| compound | space group | system | method | remark | result |
|---|---|---|---|---|---|
| Sc4InAlGa2N8 | P2/m | - | DFT-PBEsol | doubtful | static dielectric constant 71.7 |
| PtNi2Al3 | Cmmm | (010) slab, t_film = 18.5 Å | PET-OMat-S (machine-learned potential) | - | surface energy 1.54 J/m2 |
| AlSb | F-43m | - | PBE+D3(BJ) | - | highest zone-centre vibration of the computed cell 342.0 cm⁻¹ |
| Pb3Ge2Si | P3m1 | - | DFT-PBE | - | density of states within about 0.2 eV of the Fermi level 0.156 states/eV per atom |